Simulation summary

transition-state theory on optB88-vdW//r²SCAN+rVV10 gives the reaction [C2H3O2]* + Ru(cymene)(chd) → [C2H3O2]Ru(cymene)* + chd (Ru(cymene)(chd) = (1,3-cyclohexadiene)(p-cymene)ruthenium) at a full inhibitor layer of acetic acid (bound by AcOH + OH* → C2H3O2* + H2O; 0.7 per nm²) on SiOCH model surface of methylated a-SiO₂ (2.8 Si-CH₃/nm², 1.4 OH/nm²) (A = 1.45 nm², P = 10 Pa) (remark: not checked against measurements; from a constrained structure, not a true saddle; one patch of a glass that a learned potential made; the constraint may raise the top; the slab may have a lower form; the true top may be higher; with estimated vibrations) a log10 of the rate constant from the adsorbed state in s⁻¹ at 250 °C of -17.7.
transition-state theory on optB88-vdW//r²SCAN+rVV10 predicts that the reaction [C5H14NSi]* + HfCp(OMe)3 → OMe* + [C5H14NSi]Hf(C5H5)(OMe)2* (HfCp(OMe)3 = (cyclopentadienyl)trimethoxohafnium) at a full inhibitor layer of (dimethylamino)trimethylsilane (bound by SiMe3(NMe2) → SiC5H14N* + ½ H2; 2.0 per nm²) on clean W(110) (A = 1.48 nm², P = 10 Pa) (remark: not checked against measurements; with estimated vibrations) has a log10 of the rate constant from the adsorbed state in s⁻¹ at 250 °C of -15.6.
transition-state theory on HSE06-D3(BJ)//r²SCAN+rVV10 predicts that the reaction [C2H5O]* + Ru(tmm)(CO)3 → [C2H5O]Ru(tmm)(CO)2* + CO (Ru(tmm)(CO)3 = tricarbonyl(trimethylenemethane)ruthenium) at a full inhibitor layer of ethanol (bound by EtOH + OH* → C2H5O* + H2O; 5.6 per nm²), less one molecule per cell, on native copper oxide modeled as Cu₂O(100) with 5.6 bridging OH nm⁻² (A = 1.43 nm², P = 10 Pa) (remark: not checked against measurements; a higher saddle may lie on the way; a surface atom is drawn up, over an unknown barrier; an unconfirmed saddle; with estimated vibrations) has a log10 of the rate constant from the adsorbed state in s⁻¹ at 250 °C of -21.0.
transition-state theory on optB88-vdW//r²SCAN+rVV10 gives the reaction N-H* + Ru(C6H6)(chd) → N-Ru(chd)(C6H6·H)* (Ru(C6H6)(chd) = (benzene)(1,3-cyclohexadiene)ruthenium) on amorphous Si₃N₄, surface groups: 4.3 NH₂/nm² + 4.3 NH/nm² (A = 1.16 nm², P = 10 Pa) (remark: r2SCAN+rVV10 missed its lab check on sticking probabilities; a lower path may exist; its edge-sharing tetrahedra may be unusually reactive; one patch of a glass that a learned potential made; the slab has a lower form; with estimated vibrations) a log10 of the rate constant from the adsorbed state in s⁻¹ at 250 °C of -3.3.
transition-state theory on rev-vdW-DF2//r²SCAN+rVV10 predicts that the reaction HfCp(NMe2)3 → Hf(C5H5)(NMe2)2* + NMe2* (HfCp(NMe2)3 = (cyclopentadienyl)tris(dimethylamido)hafnium) at a full inhibitor layer of ethanethiol (bound by EtSH → C2H5S* + ½ H2; 6.3 per nm²), less one molecule per cell, on clean Ru(0001) (A = 1.57 nm², P = 10 Pa) (remark: not checked against measurements; from a constrained structure, not a true saddle; with estimated vibrations) has a log10 of the rate constant from the adsorbed state in s⁻¹ at 250 °C of -36.0.
transition-state theory on rev-vdW-DF2//r²SCAN+rVV10 predicts that the reaction O-H* + MoCl5 → O-MoCl4* + HCl at a full inhibitor layer of aniline (bound by aniline + OH* → C6H6N* + H2O; 4.2 per nm²) on amorphous HfO₂ with 6.7 OH/nm² (A = 1.19 nm², P = 10 Pa) (remark: not checked against measurements; one patch of a glass that a learned potential made; the adsorbed precursor is ionized, so this holds only at about one per cell; with estimated vibrations) has a log10 of the rate constant from the adsorbed state in s⁻¹ at 400 °C of -10.2.
transition-state theory on optB88-vdW//r²SCAN+rVV10 gives the reaction TaCl5 → TaCl4* + Cl* at a full inhibitor layer of aniline (bound by aniline → C6H6N* + ½ H2; 2.6 per nm²), less one molecule per cell, on bare Mo(110) (1.54 nm² cell, gas at 10 Pa) (remark: not checked against measurements; with estimated vibrations) a log10 of the rate constant from the adsorbed state in s⁻¹ at 400 °C of 7.1.
transition-state theory on ωB97M-V//r²SCAN+rVV10 gives the reaction O-[C3H9Si]* + AlMe2(OiPr) → O-AlMe(OiPr)* + [C3H9Si]Me (AlMe2(OiPr) = isopropoxodimethylaluminium) at a full inhibitor layer of (dimethylamino)trimethylsilane (bound by SiMe3(NMe2) + H* → SiC3H9* + C2H7N; 2.7 per nm²) on amorphous Al₂O₃ with 7.2 OH/nm² (A = 1.11 nm², P = 10 Pa) (remark: not checked against measurements; one patch of a glass that a learned potential made; the slab has a lower form; with estimated vibrations) a log10 of the rate constant from the adsorbed state in s⁻¹ at 250 °C of -1.9.
transition-state theory on ωB97M-V//r²SCAN+rVV10 predicts that the reaction butanal → butanal* (bound by its C and its O) on W native oxide, modeled as a-WO₃ with 4.1 OH/nm² (A = 1.46 nm², P = 10 Pa) (remark: r2SCAN+rVV10 missed its lab check on sticking probabilities; a higher saddle may lie on the way; an unconfirmed saddle; from a constrained structure, not a true saddle; one patch of a glass that a learned potential made; with estimated vibrations) has a log10 of the rate constant from the adsorbed state in s⁻¹ at 250 °C of 0.6.
transition-state theory on rev-vdW-DF2//r²SCAN+rVV10 gives the reaction Mo(cht)(CO)3 → Mo(cht)(CO)2* + CO* (Mo(cht)(CO)3 = tricarbonyl(cycloheptatriene)molybdenum) at a full inhibitor layer of butanethiol (bound by BuSH → C4H9S* + ½ H2; 5.6 per nm²) on clean TiN (100) facet (A = 1.78 nm², P = 10 Pa) (remark: not checked against measurements; from a constrained structure, not a true saddle; its electronic state is in doubt; the reference layer relaxed to a lower form; with estimated vibrations) a log10 of the rate constant from the adsorbed state in s⁻¹ at 250 °C of -59.5.
transition-state theory on rev-vdW-DF2//r²SCAN+rVV10 predicts that the reaction [C6H6N]* + MoO2Cl2 → Cl* + [C6H6N]MoO2Cl at a full inhibitor layer of aniline (bound by aniline + OH* → C6H6N* + H2O; 2.7 per nm²) on OH-terminated a-MoO₃ (4.1 OH/nm²) as a model for molybdenum native oxide (A = 1.46 nm², P = 10 Pa) (remark: not checked against measurements; an unconfirmed saddle; one patch of a glass that a learned potential made; with estimated vibrations) has a log10 of the rate constant from the adsorbed state in s⁻¹ at 400 °C of 4.2.
transition-state theory on optB88-vdW//r²SCAN+rVV10 predicts that the reaction HfCp2Cl2 → Hf(C5H5)2Cl* + Cl* (HfCp2Cl2 = dichlorobis(cyclopentadienyl)hafnium) at a full inhibitor layer of aniline (bound by aniline → C6H6N* + ½ H2; 5.4 per nm²), less one molecule per cell, on bare Cu(111) (1.48 nm² cell, gas at 10 Pa) (remark: not checked against measurements; a surface atom is drawn up, over an unknown barrier; from a constrained structure, not a true saddle; with estimated vibrations) has a log10 of the rate constant from the adsorbed state in s⁻¹ at 250 °C of -11.8.
transition-state theory on rev-vdW-DF2//r²SCAN+rVV10 gives the reaction MoO2Br2 → MoOBr2* + O* on bare Co(0001) (0.84 nm² cell, gas at 10 Pa) (remark: this method missed its lab check on sticking probabilities; from a constrained structure, not a true saddle; the adsorbed molecule has a nearly broken bond; with estimated vibrations) a log10 of the rate constant from the adsorbed state in s⁻¹ at 250 °C of 5.9.
transition-state theory on rev-vdW-DF2//r²SCAN+rVV10 predicts that the reaction SiMe3(NMe2) → SiC4H12N* + CH3* (SiMe3(NMe2) = (dimethylamino)trimethylsilane) on bare WC(0001), ending in W (A = 0.88 nm², P = 10 Pa) (remark: this method missed its lab check on sticking probabilities; a lower, reacted state exists; with estimated vibrations) has a log10 of the rate constant from the adsorbed state in s⁻¹ at 250 °C of 5.7.
transition-state theory on HSE06-D3(BJ)//r²SCAN+rVV10 predicts that the reaction N-H* + B2H6 → N-B2H5* + H2 on amorphous Si₂N₂O functionalized with NH₂ at 1.7/nm², OH at 3.4/nm² and NH at 3.4/nm² (A = 1.18 nm², P = 10 Pa) (remark: r2SCAN+rVV10 missed its lab check on sticking probabilities; a lower path may exist; its edge-sharing tetrahedra may be unusually reactive; one patch of a glass that a learned potential made; other bonds change too; the slab has a lower form; with estimated vibrations) has a log10 of the rate constant from the adsorbed state in s⁻¹ at 250 °C of -0.5.